Calculated properties

According to SevenNet-0 (machine-learned potential), tetragonal LaRhSi [P4/nmm, no. 129] has a compression modulus of 60 GPa.
According to ωB97X, TeSnO4 [P213] has a calculated minimum direct band gap of 7.471 eV.
At the HSE06 hybrid DFT level, tetragonal In4SnSb [P4mm, no. 99] shows an E_f of 0.05 eV per atom.
At the BEEF-vdW level, tetragonal Rh2ZnIn [P4/mmm, no. 123] shows an E_f of -0.43 eV per atom.
According to HSE06+BSE, CsRbHgTe [F-43m] has an Eb^exc of the direct-exciton ground state of 0.409 eV, a first bright exciton energy EX of 2.321 eV and an energy at which optical absorption first reaches 10 per micrometre of 2.126 eV.
According to optB86b-vdW+SOC, γ′-Ni3Al [Pm-3m] (+1.6% biaxial strain in the (001) plane, other dimensions held) has a total magnetic moment per atom of 0.17 μB per atom. As measured, unstrained Ni3Al (L12, Pm-3m) has a saturation moment per atom of 0.0575 μB.
According to DFT-LDA, hexagonal LaAgCuGa3 [P-6m2, no. 187] has an average volume per atom of 17.7 A^3/atom.
According to r2SCAN meta-GGA, TaMo8 [I4/mmm] (+0.75% shear strain between [001] and [100]) has a mean nearest-neighbour (NN) spacing of 2.711 Å, a minimum first-shell coordination distance d_min of Mo of 2.686 Å and a largest Mo–ligand distance in the first coordination shell of 2.774 Å.